{"compound": "Ni3Mo", "space_group": "I4/mmm, #139", "system": "in the MoPt3 lattice", "method": "PBEsol+SOC", "net magnetic moment μ [Bohr magnetons per atom]": 0.00}